First-principles data

Calculations on Mg at the Σ19 (116)[1-10] symmetric tilt grain boundary in bcc Mo (most stable site, one solute atom per 0.61 nm²) with r²SCAN yield a smallest Mg-Mo spacing around the Mg solute of 2.72 Å, a Bader charge of the Mg solute of 1.56 e and a Mg solute Voronoi volume of 20.6 Å^3.